BaCa2F8V (P2/m, No. 10) by r2SCAN+U -> modulus of the calcium nuclear quadrupole coupling e²Qq/h 2.47 MHz, frequency of the uppermost Ca NQR line 0.519 MHz, principal EFG component Vzz at the V site -1.15 ×10²¹ V/m², electric field gradient asymmetry η at the vanadium nucleus 0.12, modulus of the vanadium nuclear quadrupole coupling e²Qq/h 1.44 MHz, frequency of the uppermost V NQR line 0.308 MHz
LaO4Pd2 (I41/a, No. 88) by DFT (r2SCAN) -> modulus of the oxygen nuclear quadrupole coupling e²Qq/h 5.45 MHz, frequency of the uppermost O NQR line 1.50 MHz